{"compound": "gaseous AlMe(OH)2⁺", "system": "doublet, cation of: dihydroxo(methyl)aluminium", "method": "ωB97X-D3(BJ)", "zero-point vibrational energy (ZPVE) [eV]": 1.600}
{"compound": "gaseous RhMeF⁻", "system": "triplet, anion of: fluoro(methyl)rhodium", "method": "ωB97X-D3(BJ)", "zero-point vibrational energy (ZPVE) [eV]": 0.947, "harmonic frequency of the softest vibrational mode [cm^-1]": 98, "max. harmonic vib. freq. [cm^-1]": 3056}
{"compound": "gaseous C2F3⁺", "system": "triplet, cation of: trifluorovinyl radical", "method": "ωB97X-D3(BJ)", "remark": "a ground state's spin is unsure", "zero-point vibrational energy (ZPVE) [eV]": 0.493, "harmonic frequency of the softest vibrational mode [cm^-1]": 224, "max. harmonic vib. freq. [cm^-1]": 1727}
{"compound": "gaseous SeO2F", "system": "name: fluorodioxoselenium", "method": "ωB97X-D3(BJ)", "zero-point vibrational energy (ZPVE) [eV]": 0.214}
{"compound": "gaseous InEt⁻", "system": "doublet, anion of: ethylindium", "method": "ωB97X-D3(BJ)", "remark": "more diffuse functions might bind the anion more", "zero-point vibrational energy (ZPVE) [eV]": 1.696, "harmonic frequency of the softest vibrational mode [cm^-1]": 164, "max. harmonic vib. freq. [cm^-1]": 3081}
{"compound": "gaseous Se(OH)(OEt)⁻", "system": "doublet, anion of: ethoxo(hydroxo)selenium", "method": "ωB97X-D3(BJ)", "zero-point vibrational energy (ZPVE) [eV]": 2.229}
{"compound": "gaseous TaO(OMe)2", "system": "name: dimethoxooxotantalum", "method": "ωB97X-D3(BJ)", "zero-point vibrational energy (ZPVE) [eV]": 2.351}
{"compound": "gaseous Ni(EtCp)H⁻", "system": "doublet, anion of: (ethylcyclopentadienyl)hydridonickel", "method": "ωB97X-D3(BJ)", "zero-point vibrational energy (ZPVE) [eV]": 3.907}
{"compound": "gaseous SiMe(SiH3)⁺", "system": "doublet, cation of: methyl(silyl)silicon", "method": "ωB97X-D3(BJ)", "zero-point vibrational energy (ZPVE) [eV]": 1.642}
{"compound": "gaseous GaH2(NH3)⁻", "system": "singlet, in loosely held pieces, anion of: amminedihydridogallium", "method": "ωB97X-D3(BJ)", "zero-point vibrational energy (ZPVE) [eV]": 1.249, "harmonic frequency of the softest vibrational mode [cm^-1]": 106, "max. harmonic vib. freq. [cm^-1]": 3598}
{"compound": "gaseous NiBr(NH2)⁺", "system": "doublet, cation of: amidobromonickel", "method": "ωB97X-D3(BJ)", "remark": "a ground state's spin is unsure", "zero-point vibrational energy (ZPVE) [eV]": 0.673, "harmonic frequency of the softest vibrational mode [cm^-1]": 40, "max. harmonic vib. freq. [cm^-1]": 3532}
{"compound": "gaseous MgCl(OMe)⁺", "system": "doublet, cation of: chloro(methoxo)magnesium", "method": "ωB97X-D3(BJ)", "zero-point vibrational energy (ZPVE) [eV]": 1.055, "harmonic frequency of the softest vibrational mode [cm^-1]": 42, "max. harmonic vib. freq. [cm^-1]": 3175}
{"compound": "gaseous B(SiMe3)Cl2⁻", "system": "doublet, anion of: dichloro(trimethylsilyl)borane", "method": "ωB97X-D3(BJ)", "zero-point vibrational energy (ZPVE) [eV]": 3.166}
{"compound": "gaseous CrMe⁻", "system": "quintet, anion of: methylchromium", "method": "ωB97X-D3(BJ)", "zero-point vibrational energy (ZPVE) [eV]": 0.894, "harmonic frequency of the softest vibrational mode [cm^-1]": 427, "max. harmonic vib. freq. [cm^-1]": 3044}
{"compound": "gaseous SiF(OMe)3⁺", "system": "doublet, cation of: fluorotrimethoxysilane", "method": "ωB97X-D3(BJ)", "zero-point vibrational energy (ZPVE) [eV]": 3.521}
{"compound": "gaseous Ir(CNMe)⁺", "system": "triplet, cation of: (methyl isocyanide)iridium", "method": "ωB97X-D3(BJ)", "zero-point vibrational energy (ZPVE) [eV]": 1.309, "harmonic frequency of the softest vibrational mode [cm^-1]": 156, "max. harmonic vib. freq. [cm^-1]": 3195}
{"compound": "gaseous MoBr2(CO)2", "system": "name: dibromodicarbonylmolybdenum", "method": "ωB97X-D3(BJ)", "zero-point vibrational energy (ZPVE) [eV]": 0.489, "harmonic frequency of the softest vibrational mode [cm^-1]": 51, "max. harmonic vib. freq. [cm^-1]": 2146}
{"compound": "gaseous SiCpMe⁻", "system": "doublet, rearranged, anion of: (cyclopentadienyl)(methyl)silicon", "method": "ωB97X-D3(BJ)", "zero-point vibrational energy (ZPVE) [eV]": 3.221}
{"compound": "gaseous RhH(chd)", "system": "name: (1,3-cyclohexadiene)hydridorhodium", "method": "ωB97X-D3(BJ)", "zero-point vibrational energy (ZPVE) [eV]": 3.623}
{"compound": "gaseous V(NEtMe)3⁻", "system": "quartet, anion of: tris(ethylmethylamido)vanadium", "method": "ωB97X-D3(BJ)", "zero-point vibrational energy (ZPVE) [eV]": 8.877}
{"compound": "gaseous GeEt4⁺", "system": "doublet, cation of: tetraethylgermane", "method": "ωB97X-D3(BJ)", "zero-point vibrational energy (ZPVE) [eV]": 7.104}
{"compound": "gaseous Zr(CF3)Cl3⁻", "system": "doublet, anion of: trichloro(trifluoromethyl)zirconium", "method": "ωB97X-D3(BJ)", "zero-point vibrational energy (ZPVE) [eV]": 0.419, "harmonic frequency of the softest vibrational mode [cm^-1]": 40, "max. harmonic vib. freq. [cm^-1]": 1155}
{"compound": "gaseous Al2Cl6⁻", "system": "doublet, rearranged, anion of: aluminium trichloride dimer", "method": "ωB97X-D3(BJ)", "zero-point vibrational energy (ZPVE) [eV]": 0.267, "harmonic frequency of the softest vibrational mode [cm^-1]": 18, "max. harmonic vib. freq. [cm^-1]": 553}
{"compound": "gaseous SnMe3(OAc)⁺", "system": "doublet, cation of: (acetato)trimethyltin", "method": "ωB97X-D3(BJ)", "zero-point vibrational energy (ZPVE) [eV]": 4.314}
{"compound": "gaseous ZrCl4(NH3)⁺", "system": "doublet, cation of: amminetetrachlorozirconium", "method": "ωB97X-D3(BJ)", "zero-point vibrational energy (ZPVE) [eV]": 1.204}
{"compound": "gaseous AsH2(OMe)", "system": "name: methoxyarsine", "method": "ωB97X-D3(BJ)", "zero-point vibrational energy (ZPVE) [eV]": 1.589, "harmonic frequency of the softest vibrational mode [cm^-1]": 177, "max. harmonic vib. freq. [cm^-1]": 3131}
{"compound": "gaseous SnH3(CF3)", "system": "name: trihydrido(trifluoromethyl)tin", "method": "ωB97X-D3(BJ)", "zero-point vibrational energy (ZPVE) [eV]": 0.933, "harmonic frequency of the softest vibrational mode [cm^-1]": 88, "max. harmonic vib. freq. [cm^-1]": 2021}
{"compound": "gaseous C6F12O⁻", "system": "doublet, anion of: perfluoro(2-methyl-3-pentanone)", "method": "ωB97X-D3(BJ)", "zero-point vibrational energy (ZPVE) [eV]": 2.005}
{"compound": "gaseous La(iPrCp)3⁺", "system": "doublet, rearranged, cation of: tris(isopropylcyclopentadienyl)lanthanum", "method": "ωB97X-D3(BJ)", "zero-point vibrational energy (ZPVE) [eV]": 13.829}
{"compound": "gaseous POI⁻", "system": "doublet, anion of: iodooxophosphorus", "method": "ωB97X-D3(BJ)", "zero-point vibrational energy (ZPVE) [eV]": 0.100}
{"compound": "gaseous Rh(SiH3)(CO)3", "system": "name: tricarbonyl(silyl)rhodium", "method": "ωB97X-D3(BJ)", "zero-point vibrational energy (ZPVE) [eV]": 1.351}
{"compound": "gaseous InH2(hmds)⁻", "system": "doublet, anion of: (bis(trimethylsilyl)amido)dihydridoindium", "method": "ωB97X-D3(BJ)", "zero-point vibrational energy (ZPVE) [eV]": 6.538}